Simulation summary

[r2SCAN+D3(BJ)] HfTi₄Se₈Te₂ (P3̄m1, No. 164), neutral Tiᵢ, pure-element reservoirs, 45-atom supercell (remark: doubtful): E_form = -1.20 eV
[MACE-MPA-0 (machine-learned potential)] CaPtP (P2₁3, No. 198), neutral Nᵢ, pure-element reservoirs, 24-atom supercell: E_form = -0.02 eV
[r2SCAN+SOC] Hf2ZrNbN4 (I-4m2), neutral N interstitial, 32-atom cell, from the pure elements (remark: doubtful: it includes the strain energy of another functional's geometry): E_form = 2.96 eV
[DFT-PBEsol] TaNb₂W₄Mo (Pmmm, No. 47), neutral Mo_Ta, pure-element reservoirs, 32-atom supercell: E_form = -0.01 eV
[DFT-PBEsol] USiSe (I4/mmm, No. 139), neutral Seᵢ, pure-element reservoirs, 30-atom supercell: E_form = 0.11 eV
[DFT-HSE06] ZrMn₂B₂ (I4/mmm, No. 139), neutral Bᵢ, pure-element reservoirs, 25-atom supercell (remark: doubtful: it includes the strain energy of another functional's geometry): E_form = 2.12 eV
[MS1] Cd₇HgS₇Se (R3m, No. 160), neutral Cuᵢ, pure-element reservoirs, 48-atom supercell (remark: doubtful: it includes the strain energy of another functional's geometry): E_form = 1.74 eV
[DFT-r2SCAN] LiOsCl6 (C2/m), neutral Cl-on-Li antisite, 32-atom cell, from the pure elements (remark: doubtful: it includes the strain energy of another functional's geometry): E_form = 4.98 eV
[PET-OMat-S (machine-learned potential)] Ag₂SbBS₄ (Pmn2₁, No. 31), neutral B_S (site 1 of 3), pure-element reservoirs, 32-atom supercell: E_form = 3.13 eV
[vdW-DF-C09] HgZnSSe (Pm, No. 6), neutral S_Se (next to 3 Hg and 1 Zn), pure-element reservoirs, 32-atom supercell (remark: doubtful: it includes the strain energy of another functional's geometry): E_form = -0.59 eV
[MACE-MPA-0 (machine-learned potential)] SrCa4Ag2 (P21/m), neutral Sr vacancy, 28-atom cell, from the pure elements: E_form = 1.23 eV
[DFT-r2SCAN] HfTa₂C₂ (Immm, No. 71), neutral Cᵢ, pure-element reservoirs, 35-atom supercell: E_form = -1.60 eV
[DFT-PBEsol] ordered CaMg₀.₅Zn₁.₅ (R3̄m, No. 166), neutral Ca_Mg, pure-element reservoirs, 24-atom supercell: E_form = 0.77 eV
[SG4] PtCu₆ (R3̄m, No. 166), neutral Pt_Cu (site 2 of 3), supercell of 28 atoms, under copper-rich conditions (remark: doubtful: it includes the strain energy of another functional's geometry): E_form = 0.26 eV
[PET-OMat-S (machine-learned potential)] SnGe₁₃ (P1, No. 1), neutral Geᵢ, supercell of 28 atoms, under tin-rich conditions: E_form = 2.64 eV
[DFT-HSE06] Ti₃Ir (Immm, No. 71), neutral Ti_Ir, supercell of 36 atoms, under titanium-rich conditions (remark: doubtful: it includes the strain energy of another functional's geometry): E_form = 0.48 eV
[r2SCAN+rVV10] MgRuSi₄ (Fmmm, No. 69), neutral Si_Ru, pure-element reservoirs, 24-atom supercell: E_form = 5.74 eV
[DFT-PBEsol] Cs₄TeHI (I4mm, No. 107), neutral V_Cs (next to 2 H), pure-element reservoirs, 35-atom supercell: E_form = 2.31 eV
[optB88-vdW] Sn₃GeSi₂N₈ (R3m, No. 160), neutral V_N (next to 1 Ge), pure-element reservoirs, 28-atom supercell (remark: doubtful: it includes the strain energy of another functional's geometry): E_form = 1.60 eV
[DFT-HSE06] W₈Mo (I4/mmm, No. 139), neutral Mo_W (next to 2 Mo and 6 W), supercell of 27 atoms, under tungsten-rich conditions (remark: doubtful: it includes the strain energy of another functional's geometry): E_form = -0.03 eV
[r2SCAN+rVV10+SOC] Ti₃TaPt₂Al₆ (Imm2, No. 44), neutral V_Ti (next to 10 Al and 2 Ti), pure-element reservoirs, 24-atom supercell (remark: doubtful: it includes the strain energy of another functional's geometry): E_form = 2.65 eV
[DFT-r2SCAN] Hf₅ZrN₅ (C2/m, No. 12), neutral V_Hf (site 3 of 3), pure-element reservoirs, 33-atom supercell: E_form = 2.71 eV
[DFT-PBEsol] InGaPSb (Cm, No. 8), neutral V_Ga (next to 3 P and 1 Sb), pure-element reservoirs, 36-atom supercell: E_form = 2.86 eV
[DFT-r2SCAN] Mg₂AgGa₈ (P4/mmm, No. 123), neutral Ga_Mg, pure-element reservoirs, 33-atom supercell: E_form = 0.78 eV